LAK on r2SCAN geometries predicts that an In atom (bonded to 5 O; 3.90 Å from the defect) at an O vacancy with one H 2.1 Å away (charge -1; as H on metal; the missing O was bonded to 2 In, 1 Ga and 1 Zn; the metals nearest to the vacant site are In at 1.3 Å, In at 2.1 Å, Ga at 2.3 Å, Zn at 2.7 Å and Ga at 3.4 Å) in amorphous InGaZnO4 (cooled at 3 K/ps) (remark: such values missed their lab check, which had only other elements; a learned potential made the glass; metals trap two of the electrons, and in HSE06 such forms are almost never as stable as charge +1) has a nuclear quadrupole interaction constant C_Q(¹¹⁵In) of -240 MHz.
LAK on r2SCAN geometries predicts that an In atom (bonded to 6 O at 2.12 to 2.26 Å) in amorphous In-Ga-O with In:Ga = 3:1 (defect-free, melt-quenched sample 5) (remark: such values missed their lab check, which had only other elements; a learned potential made the glass) has a nuclear quadrupole interaction constant C_Q(¹¹⁵In) of -170 MHz.
DFT-r2SCAN gives an In atom (neighbours O at 2.14, 2.17, 2.23, 2.31 and 2.34 Å; H at 1.81 Å; nearest metal Zn at 2.75 Å; 1.81 Å from the defect) at interstitial H (charge -1; as H on metal; nearest metals In at 1.8 Å, Zn at 1.8 Å, Zn at 2.8 Å, Zn at 2.9 Å and Zn at 3.0 Å) in amorphous In-Zn-O with In:Zn = 1:5 (remark: such values missed their lab check, which had only other elements; a learned potential made the glass; usually not the lowest form at this charge) a nuclear quadrupole interaction constant C_Q(¹¹⁵In) of 164 MHz and an EFG asymmetry parameter η of 0.78.
LAK on r2SCAN geometries gives an In atom (bonded to 6 O at 2.09 to 2.29 Å) in amorphous In-Ga-O with In:Ga = 1:1 (defect-free, melt-quenched sample 8) (remark: such values missed their lab check, which had only other elements; a learned potential made the glass) a nuclear quadrupole interaction constant C_Q(¹¹⁵In) of -135 MHz.
LAK on r2SCAN geometries predicts that an In atom (bonded to 5 O at 2.05 to 2.25 Å) in amorphous In-Zn-O with In:Zn = 2:1 (defect-free, melt-quenched sample 7) (remark: such values missed their lab check, which had only other elements; a learned potential made the glass) has a nuclear quadrupole interaction constant C_Q(¹¹⁵In) of -195 MHz.
HSE06 on r2SCAN geometries gives an In atom (with a share of the trapped electrons; neighbours O at 2.11, 2.18 and 2.25 Å; nearest metal In at 2.89 Å; 4.06 Å from the defect) at interstitial H (charge -1; as a hydroxyl; nearest metals Zn at 2.4 Å, In at 2.5 Å, Zn at 2.7 Å, In at 2.9 Å and In at 3.0 Å) in amorphous mixed oxide of indium, gallium and zinc in the atomic proportions 2:1:2 (remark: such values missed their lab check, which had only other elements; a learned potential made the glass; it may ionize in a larger cell; metals trap two of the electrons, and in HSE06 such forms are almost never as stable as charge +1) a nuclear quadrupole interaction constant C_Q(¹¹⁵In) of -332 MHz and an EFG asymmetry parameter η of 0.76.
LAK on r2SCAN geometries predicts that an In atom (bonded to 5 O at 2.07 to 2.28 Å) (the higher in coupling of 2 such) in amorphous In-Zn-O with In:Zn = 1:2 (defect-free, melt-quenched sample 6) (remark: such values missed their lab check, which had only other elements; a learned potential made the glass; the sign means little, as η is near 1) has a nuclear quadrupole interaction constant C_Q(¹¹⁵In) of 279 MHz.
HSE06 on r2SCAN geometries gives an In atom (with a share of the trapped electrons; neighbours O at 2.06, 2.12, 2.36 and 2.36 Å; nearest metal Ga at 2.60 Å; 3.05 Å from the defect) at interstitial H (charge -1; as a hydroxyl; nearest metals Ga at 2.5 Å, Ga at 2.6 Å, In at 2.8 Å, In at 3.0 Å and In at 3.1 Å) in amorphous In-Ga-O with In:Ga = 1:2 (remark: such values missed their lab check, which had only other elements; a learned potential made the glass; metals trap two of the electrons, and in HSE06 such forms are almost never as stable as charge +1; includes a lasting rearrangement of the glass) a nuclear quadrupole interaction constant C_Q(¹¹⁵In) of -443 MHz and an EFG asymmetry parameter η of 0.83.